DFT results

Calculations on a nitrogen-for-oxygen substitution neighboring a missing magnesium atom in rock-salt MgO (charge 0, spin 1/2, about Cs symmetry, nucleus: Mg with 5 O at 1.96 to 2.14 Å and 1 N at 2.10 Å, 2.1 Å from the atom with the most spin) with HSE06 (remark: this charge is never the stable one; the isotropic part lacks core polarization) yield an isotropic ²⁵Mg hyperfine coupling a of 5.34 MHz and an axial ²⁵Mg hyperfine coupling b (A∥ = a + 2b) of -1.29 MHz.